- hexagonal FePt2 (space group P63/mmc): HSEsol net moment 1.44 μB per atom
- tetragonal ordered Fe3Ge0.5Si0.5 (space group P4/mmm), Fe-site Ru (next to 8 Fe and 4 Ge), 1-in-24 replacement: r2SCAN density of states within about 0.4 eV of the Fermi level 0.507 states/eV per atom, spin polarisation near the Fermi level -12.07 %, net spin moment of the cell 60.31 μB, largest spin moment on one atom 2.763 μB
- trigonal BaSrAl4O8 (space group P-31m), neutral vacancy on the Al sublattice, cell size N_atoms = 42: DD-r2SCANH theoretical gap between filled and empty levels 2.976 eV, net spin moment of the cell 3 μB, largest spin moment on one atom 0.791 μB
- trigonal Zr10Ga6C (space group P-31m): PBEsol energy of formation -0.65 eV per atom
- AlB2-type ZrB2, Zr-site vanadium, 1-in-8 replacement: rev-vdW-DF2 (remark: doubtful: it includes the strain energy of another functional's geometry) substitution energy 1.76 eV
- tetragonal NpOI (space group P4/nmm), freestanding sheet, number of layers: 1: r2SCAN+D3(BJ) net moment 1.33 μB per atom
- tetragonal Ru2PtGa3 (space group P4/mmm), (1 1 0) surface, film 8.6 angstroms in thickness: HSE06 density of states within about 0.2 eV of the Fermi level 0.404 states/eV per atom
- monoclinic Cu2In2S3Te (space group C2), Cu-site Cd, 1-in-8 replacement: HSE06 (remark: doubtful: it includes the strain energy of another functional's geometry) substitution energy 0.84 eV
- tetragonal Cs2AgAuF6 (space group I4/mmm): OFR2 hole mass (harmonic mean over directions) 1.233 m_e
- monoclinic ZrTeS4 (space group P2/m): r2SCAN+rVV10 hole mass (harmonic mean over directions) 0.214 m_e
- Sc6CN2, (100) film, about 14 Å thick (on the ordered crystal's own axes): PBEsol density of states within about 0.2 eV of the Fermi level 0.716 states/eV per atom
- orthorhombic Cd3ZnS2Se2 (space group Cmm2), Se-site Sb, 1-in-8 replacement: HSE06 theoretical gap between filled and empty levels 0.773 eV, net spin moment of the cell 1 μB, largest spin moment on one atom 0.278 μB
- cubic LaCrF6 (space group Fm-3m), F-site O, 1-in-24 replacement: HSE06 theoretical gap between filled and empty levels 2.576 eV, net spin moment of the cell 11 μB, largest spin moment on one atom 2.854 μB
- Si7C3 (space group Cm): HSE06 density of states within about 0.4 eV of the Fermi level 0.073 states/eV per atom
- rhombohedral CsRb2Ag3As2 (space group R-3m), neutral Rb-on-Cs antisite, 32-atom cell, chemical potentials of the pure elements: LDA (remark: doubtful: it includes the strain energy of another functional's geometry) defect formation energy 0.26 eV
- LaScPd2Ga2 (space group P-3m1), (10-10) surface, 15.4 Å film: PBEsol density of states within about 0.2 eV of the Fermi level 0.781 states/eV per atom